DFT results

Calculations on an As vacancy with 2 added H near the interface of Al2O3 on As-terminated In0.5Ga0.5As(001) (1.1 Å deep in In0.5Ga0.5As, interface 1, top As-terminated In0.5Ga0.5As(001)/Al2O3 interface) with r²SCAN (remark: one site in one model; a metastable level in HSE06; the passivant doesn't stay bonded at the defect; its depth differs with its charge; the same calculation in HSE06 missed its lab check) yield a (+3/+2) charge transition level above the VBM of In0.5Ga0.5As of 0.15 eV.